- [Al(N(CH3)2)2(acac)](ad) → [Al(N(CH3)2)(acac)](ad) + N(CH3)2(ad) on RhAl(110) (Al/Rh termination), acac: acetylacetonate: harmonic transition-state theory on RPBE//rev-vdW-DF2 (remark: the reactant is unbound in this method, so this means little) log10 k_f(200 °C) in s⁻¹ 13.0, log10 k_f(300 °C) in s⁻¹ 13.1, log10 k_f(400 °C) in s⁻¹ 13.1
- decomposition of surface-bound CH3NHCH2CH2 to surface-bound CH3NHCH2CH and hydrogen adatom on Ni(111): harmonic transition-state theory on optB88-vdW//rev-vdW-DF2 (remark: the same calculation in rev-vdW-DF2 missed its lab check on barriers) log10 k_f(200 °C) in s⁻¹ 8.0, log10 k_f(300 °C) in s⁻¹ 8.9, log10 k_f(400 °C) in s⁻¹ 9.5, common logarithm of the rate constant of the back reaction in s⁻¹ per site, at 300 °C and unit coverages 7.6